{"compound": "MgWN2", "space_group": "P63mc", "method": "GGA-PBEsol", "ΔEf [eV/atom]": -0.7}
{"compound": "HgNi intermetallic", "space_group": "Pm-3m, #221", "system": "biaxially strained by -2.25% in the (001) plane", "method": "GGA-PBEsol", "lowest zone-centre optic mode frequency (negative when imaginary) [cm^-1]": 179.2}